Simulation summary

compound, method, remark, "formation energy referenced to solid Al and gas-phase CH₄, HCl and H₂ [eV]"
adsorbed Al(CH₂CHCH₂)Cl on Al/Co-terminated CoAl(110), optB88-vdW//rev-vdW-DF2, the same calculation in rev-vdW-DF2 missed its lab check, -0.43